DFT results

[PBEsol] wurtzite AlN with Zn on 16.7% of the cation sites and Si on 16.7% of the cation sites, (0001) film at -3% biaxial strain, one quasi-random Al32Zn8Si8N48 cell, uniform polarization reversal through the layered hexagonal structure (remark: not checked against measurements): energy barrier for polarization reversal = 658.0 meV per formula unit, energy of the polarization-reversed state with respect to the starting state, for a fixed dopant arrangement = 0.6 meV per formula unit, spontaneous polarization P_s (half the switched charge along c) = 151.9 μC/cm2
[r²SCAN+rVV10] Sc,P-codoped polar orthorhombic Hf₀.₅Zr₀.₅O₂ (Pca2₁) with 3.12% Sc and 3.12% P on the cation sites, zero stress, single Hf₁₅Zr₁₅ScPO₆₄ SQS, homogeneous polarization switching via the tetragonal phase (remark: not checked against measurements; the tetragonal structure is distorted): energy barrier for polarization reversal = 52.4 meV per formula unit, energy of the polarization-reversed state with respect to the starting state, for a fixed dopant arrangement = 0.3 meV per formula unit, spontaneous polarization P_s (half the switched charge along c) = 47.9 μC/cm2
[r2SCAN] Y,Mo-codoped polar orthorhombic Hf₀.₅Zr₀.₅O₂ (Pca2₁) with 12.5% Y and 6.25% Mo on the cation sites, cell relaxed to zero stress, single Hf₁₃Zr₁₃Y₄Mo₂O₆₄ SQS, lowest-energy polarization inversion path found with no imposed uniformity, 32 f.u. (remark: not checked against measurements; the saddle is unconfirmed): energy barrier for polarization reversal = 14.7 meV per formula unit
[PBEsol] wurtzite ZnO with Cd on 8.33% of the cation sites, (0001) film at +2% biaxial strain, one quasi-random Zn44Cd4O48 cell, uniform polarization reversal through the layered hexagonal structure (remark: not checked against measurements): energy barrier for polarization reversal = 152.2 meV per formula unit, energy of the polarization-reversed state with respect to the starting state, for a fixed dopant arrangement = 0.0 meV per formula unit, spontaneous polarization P_s (half the switched charge along c) = 75.2 μC/cm2
[PBEsol] wurtzite AlN co-doped with Mg (8.33% of cation sites) and Hf (8.33% of cation sites), (0001) film, -1% biaxial strain, one Al₄₀Mg₄Hf₄N₄₈ SQS, lowest-barrier unconstrained switching path found, 48 f.u. (remark: not checked against measurements): energy barrier for polarization reversal = 86.7 meV per formula unit
[LDA] polar orthorhombic (Pca21) ZrO₂ with V on 6.25% of the cation sites and N on 3.12% of the anion sites, stress-free boundary conditions, one quasirandom Zr₃₀V₂O₆₂N₂ simulation cell, whole-cell polarization switching that swaps polar and spacer layers (remark: not checked against measurements): energy barrier for polarization reversal = 30.1 meV per formula unit, energy of the polarization-reversed state with respect to the starting state, for a fixed dopant arrangement = 15.8 meV per formula unit, spontaneous polarization P_s (half the switched charge along c) = 50.6 μC/cm2
[r²SCAN+rVV10] polar orthorhombic (Pca21) HfO2 with La on 6.25% of the cation sites and compensating vacancies on 1.56% of the O sites, (001) film at +3% biaxial strain, one quasi-random Hf30La2O63 cell, uniform polarization reversal with oxygen crossing the cation planes, through Pbcm (remark: not checked against measurements): energy barrier for polarization reversal = 168.4 meV per formula unit, energy of the polarization-reversed state with respect to the starting state, for a fixed dopant arrangement = 8.9 meV per formula unit, spontaneous polarization P_s (half the switched charge along c) = 73.6 μC/cm2
[LDA] polar orthorhombic (Pca21) HfO2 with Se on 3.12% of the anion sites, stress-free, Hf32O62Se2 cell, uniform polarization reversal with the polar and spacer layers swapping roles (remark: not checked against measurements): energy barrier for polarization reversal = 141.0 meV per formula unit, energy of the polarization-reversed state with respect to the starting state, for a fixed dopant arrangement = 47.6 meV per formula unit, spontaneous polarization P_s (half the switched charge along c) = 61.8 μC/cm2
[LDA] polar o-Hf₀.₅Zr₀.₅O₂ with 6.25% of the cations replaced by Sr and 3.12% of the O sites left vacant as compensation, (111) layer under equibiaxial strain of 0%, one Hf₁₅Zr₁₅Sr₂O₆₂ special quasi-random cell, domain-wall-free switching through Pbcm with oxygen displaced across the cation layers (remark: not checked against measurements): energy barrier for polarization reversal = 134.2 meV per formula unit, energy of the polarization-reversed state with respect to the starting state, for a fixed dopant arrangement = 0.4 meV per formula unit, spontaneous polarization P_s (half the switched charge along c) = 62.5 μC/cm2
[PBEsol] polar orthorhombic (Pca21) HfO₂ with Ti on 12.5% of the cation sites, (001) layer under equibiaxial strain of 0%, one Hf₂₈Ti₄O₆₄ special quasi-random cell, domain-wall-free switching through Pbcm with oxygen displaced across the cation layers (remark: not checked against measurements): energy barrier for polarization reversal = 138.4 meV per formula unit, energy of the polarization-reversed state with respect to the starting state, for a fixed dopant arrangement = -0.1 meV per formula unit, spontaneous polarization P_s (half the switched charge along c) = 69.2 μC/cm2
[HSE06 on r²SCAN+rVV10 geometries] polar o-ZrO₂ with 6.25% of the cations replaced by In and 1.56% of the O sites left vacant as compensation, (111) layer under equibiaxial strain of +2%, one Zr₃₀In₂O₆₃ special quasi-random cell, domain-wall-free switching through Pbcm with oxygen displaced across the cation layers (remark: not checked against measurements): energy barrier for polarization reversal = 195.5 meV per formula unit
[PBEsol] wurtzite-type ZnO containing Ce at 2.08% of cation sites and charge-balancing cation vacancies at 2.08% of cation sites, cell relaxed to zero stress, single Zn₄₆CeO₄₈ SQS, lowest-energy polarization inversion path found with no imposed uniformity, 48 f.u. (remark: not checked against measurements): energy barrier for polarization reversal = 52.9 meV per formula unit